## adsorbed PH3 on Ge(111):Cl with every surface Ge site bearing one Cl, coverage 0.80 per nm², intact
r2SCAN+rVV10 results
shortest nonbonded distance from P of the adsorbed species to Cl of the substrate surface: 3.50 Å
largest P-H bond length change upon adsorption: 0.001 Å